Calculated properties

According to r2SCAN meta-GGA, Mg2Rh5AuB2 (P4/mbm) has a (V<sub>xx</sub> − V<sub>yy</sub>)/V<sub>zz</sub> at the Mg site of 0.19, an electric field gradient (EFG) V<sub>zz</sub> at gold nuclei of -5.86 ×10²¹ V/m² and a (V<sub>xx</sub> − V<sub>yy</sub>)/V<sub>zz</sub> at the Au site of 0.00.

According to r2SCAN+U+rVV10, potassium manganese bromide (K<sub>2</sub>Mn<sub>2</sub>Br<sub>7</sub>) (P-1, No. 2) has a (V<sub>xx</sub> − V<sub>yy</sub>)/V<sub>zz</sub> at the K site of 0.95 and a (V<sub>xx</sub> − V<sub>yy</sub>)/V<sub>zz</sub> at the Mn site of 0.91.